Within WC, WPO4F (space group C2/c) (remark: doubtful: it includes the strain energy of another functional's geometry) is found to have a ΔHf of -2.0 eV atom⁻¹.

The point defect Cd_Al in Ti₂Al (space group I4/mmm, #139) (1 out of 9) was studied in PET-OMAD-S (machine-learned potential), where its ΔE_sub equals 0.7 eV.